First-principles data

According to r²SCAN, the (100) face of GaO (Aea2) has a surface energy γ of 1.09 J/m².

According to r2SCAN+rVV10, the (100) face of AgPSe4Zn (I-4) has a surface energy γ of 0.39 J/m².

At the r2SCAN+rVV10 level, the (0001) face of Bi2S3 (P63mc) shows a surface energy γ of 0.14 J/m².

At the r²SCAN level, the (101) face of GeLi3MgP3 (Cc) shows a surface energy γ of 0.69 J/m².

According to r²SCAN, the (11-20) surface of Nb3Mo4 (R-3m) has a surface energy γ of 2.82 J/m².

At the r2SCAN+rVV10 level, the (001) face of K4La4S11SeTl8 (Pm) shows a surface energy γ of 0.18 J/m².

At the r2SCAN+rVV10 level, the (01-13) face of MoO2S2Sn (P3m1) (remark: may be polar) shows a surface energy γ of 1.24 J/m².

At the r2SCAN+rVV10 level, the (101) surface of Cs4Te2Se3S (P1) shows a surface energy γ of 0.28 J/m².

According to r²SCAN, the (0001) face of GaLiPd2 (P63/mmc) (different surface termination) has a surface energy γ of 0.81 J/m².

At the r²SCAN level, the (110) face of BeIr8Pt8Si7 (F-43m) shows a surface energy γ of 2.15 J/m².

At the r²SCAN level, the (110) surface of HgCd3 (Pm-3m) shows a surface energy γ of 0.43 J/m².

At the r2SCAN+U level, the (10-1) surface of Cu2Nb4O11 (Cc) shows a surface energy γ of 0.85 J/m².

At the r2SCAN+rVV10 level, the (110) surface of MgNb2O4 (Pnnm) shows a surface energy γ of 2.07 J/m².

According to r²SCAN, the (110) face of Co3Mn (P4/mmm) has a surface energy γ of 2.61 J/m².

At the r²SCAN level, the (101) surface of HgGa2SiP4 (I-42m) shows a surface energy γ of 0.91 J/m².

At the r²SCAN level, the (211) face of Ba3KO12Ta4 (Im-3m) shows a surface energy γ of 1.42 J/m².